Simulation summary

compound & system & functional & remark & atoms-in-molecules (AIM) charge on O in the ground state [e] & Bader charge on O in the core-hole state, including the charge of the hole [e] & extra electrons in the adsorbate's Bader volumes with the core hole relative to the ground state (overestimate of charge transfer) \\
\hline
bare W(110) & O atom (in CO; bonded to C, and to W of the surface) of reacted CO2 (split into CO (on W) and O (on W)), coverage 0.88 per nm² & r2SCAN on r2SCAN+rVV10 geometries & other products may be lower & -1.16 & -0.76 & 0.87 \\